According to B2GP-PLYP-D3(BJ)//ωB97X-D3(BJ), the gas-phase bond fission of HfOBr2 yielding HfBr2 + O (remark: not checked against measurements) has a 0 K bond dissociation energy of 7.43 eV.
According to r²SCAN-D4//ωB97X-D3(BJ), the gas-phase dissociation AlMe(dmae) → Al(dmae) + CH3 (dmae: 2-dimethylaminoethoxo) (remark: not checked against measurements) has a 0 K bond dissociation energy of 1.91 eV.
At the B2GP-PLYP-D3(BJ)//ωB97X-D3(BJ) level, the gas-phase dissociation SnMe3Et → SnMe3 + C2H5 (remark: not checked against measurements) shows a 0 K bond dissociation energy of 2.76 eV.
At the PBE0-D3(BJ)//ωB97X-D3(BJ) level, the dissociation of gaseous (CH2SiH3)2 into SiH3CH2CH2 and SiH3 (parent molecule: 1,4-disilabutane) (remark: not checked against measurements) shows a 0 K bond dissociation energy of 3.35 eV.
At the B2GP-PLYP-D3(BJ)//ωB97X-D3(BJ) level, the gas-phase bond fission of InBrI yielding InI + Br (remark: not checked against measurements) shows a 0 K bond dissociation energy of 1.49 eV.
At the ωB97M-V//ωB97X-D3(BJ) level, the gas-phase bond fission of SeO2Cl2 yielding SeO2Cl + Cl (remark: not checked against measurements) shows a 0 K bond dissociation energy of 1.99 eV.
According to r²SCAN-D4//ωB97X-D3(BJ), the gas-phase dissociation WF5(OSiMe3) → WF4(OSiMe3) + F (remark: not checked against measurements) has a 0 K bond dissociation energy of 5.41 eV.
At the ωB97M-V//ωB97X-D3(BJ) level, the gas-phase bond fission of NClBr yielding NCl + Br (remark: not checked against measurements) shows a 0 K bond dissociation energy of 1.36 eV.
At the ωB97M-V//ωB97X-D3(BJ) level, the gas-phase dissociation InMe(OH) → In(OH) + CH3 (remark: not checked against measurements) shows a 0 K bond dissociation energy of 0.66 eV.
At the CCSD(T)//ωB97X-D3(BJ) level, the gas-phase bond fission of SiH3F yielding SiH2F + H (remark: not checked against measurements) shows a 0 K bond dissociation energy of 4.01 eV.
According to ωB97M-V//ωB97X-D3(BJ), the gas-phase bond fission of VO2Br yielding VOBr + O (remark: not checked against measurements; unsure, as CCSD(T) disagrees) has a 0 K bond dissociation energy of 4.91 eV.
At the PBE0-D3(BJ)//ωB97X-D3(BJ) level, the gas-phase dissociation Ru(CO)(PH3) → Ru(PH3) + CO (remark: not checked against measurements; a ground state's spin is unsure; a species has a lower, rearranged form) shows a 0 K bond dissociation energy of 2.39 eV.
According to ωB97M-V//ωB97X-D3(BJ), the gas-phase dissociation Si(CH2SiMe3)(OMe)3 → Si(OMe)3 + CH2SiMe3 (remark: not checked against measurements) has a 0 K bond dissociation energy of 4.31 eV.
At the PBE0-D3(BJ)//ωB97X-D3(BJ) level, the gas-phase dissociation SiMe2(NMe2) → SiMe2 + NMe2 (remark: not checked against measurements) shows a 0 K bond dissociation energy of 2.97 eV.
According to PBE0-D3(BJ)//ωB97X-D3(BJ), the gas-phase bond fission of SiHBrI2 yielding SiBrI2 + H (remark: not checked against measurements) has a 0 K bond dissociation energy of 3.38 eV.
At the CCSD(T)//ωB97X-D3(BJ) level, the gas-phase dissociation EtCHO → CH3CH2CO + H (parent molecule: propanal) (remark: not checked against measurements) shows a 0 K bond dissociation energy of 3.78 eV.
At the B2GP-PLYP-D3(BJ)//ωB97X-D3(BJ) level, the dissociation of gaseous BCl(PH3) into BCl and PH3 (remark: not checked against measurements; a ground state's spin is unsure; the neutral has a lower form) shows a 0 K bond dissociation energy of 0.04 eV.
According to B2GP-PLYP-D3(BJ)//ωB97X-D3(BJ), the gas-phase dissociation C6H5Br → C6H4Br (SMILES Brc1[c]cccc1) + H (parent molecule: bromobenzene) (remark: not checked against measurements) has a 0 K bond dissociation energy of 4.84 eV.
According to ωB97M-V//ωB97X-D3(BJ), the gas-phase bond fission of SiFBr2I yielding SiFBrI + Br (remark: not checked against measurements) has a 0 K bond dissociation energy of 3.85 eV.
At the ωB97M-V//ωB97X-D3(BJ) level, the gas-phase dissociation BH2(SMe) → BH(SMe) + H (remark: not checked against measurements) shows a 0 K bond dissociation energy of 4.45 eV.
At the PBE0-D3(BJ)//ωB97X-D3(BJ) level, the dissociation of gaseous ZrO(OH) into ZrO and OH (remark: not checked against measurements; a ground state's spin is unsure) shows a 0 K bond dissociation energy of 5.12 eV.
At the CCSD(T)//ωB97X-D3(BJ) level, the gas-phase dissociation Ir(PH3) → Ir + PH3 (remark: not checked against measurements; includes a large, rough spin-orbit shift) shows a 0 K bond dissociation energy of 2.18 eV.
According to r²SCAN-D4//ωB97X-D3(BJ), the gas-phase dissociation Co(allyl)(CO) → Co(allyl) + CO (remark: not checked against measurements) has a 0 K bond dissociation energy of 2.47 eV.
According to B2GP-PLYP-D3(BJ)//ωB97X-D3(BJ), the gas-phase dissociation MeCH=NH → CH2CHNH + H (parent molecule: ethanimine) (remark: not checked against measurements) has a 0 K bond dissociation energy of 3.87 eV.